We ran DFT (r2SCAN) on Li17In21O40 (Cm) and found that its net magnetization is 0.0 μ_B/atom.

When PtCu₈K₄₀O₁₆Se₇ (I4/mmm) is calculated with HSEsol, the net magnetization is 0.0 μ_B/atom.